crystal, symmetry, system, method, formation energy with respect to competing phases (PBEsol) [meV per atom]
MgNi2Sb, Fm-3m, compare: mixture, PBEsol against the same mixture, 64
HfZr5Ir3, Fmmm, compare: mixture, PBEsol against the same mixture, 9
Co2RhSn, F-43m, compare: mixture, PBEsol against the same mixture, 185
YZr3Si4, Pmma, compare: mixture, PBEsol against the same mixture, 31
K4RhO4, I4/m, compare: mixture, PBEsol against the same mixture, -47
NaLi2Ba3F9, P6_3/mmc, compare: mixture, PBEsol against the same mixture, 48
GeB4O8, C2/c, compare: mixture, PBEsol against the same mixture, 64
LiMgFeH7, Pmn2_1, compare: mixture, PBEsol against the same mixture, -4
CsTcH8, Cc, compare: mixture, PBEsol against the same mixture, 27
NbNi5Te2, I4/mmm, compare: mixture, PBEsol against the same mixture, -4
ordered Ba0.5Sr0.5S, R-3m, compare: mixture, PBEsol against the same mixture, 11
KGe3NbO9, P-6c2, compare: mixture, PBEsol against the same mixture, 31
Na4SrSI4, Pmmn, compare: mixture, PBEsol against the same mixture, 36
LaPt4Cd, F-43m, compare: mixture, PBEsol against the same mixture, -62
ZrCuSi2, P4/nmm, compare: mixture, PBEsol against the same mixture, 19
VCo5Pt2, Amm2, compare: mixture, PBEsol against the same mixture, 19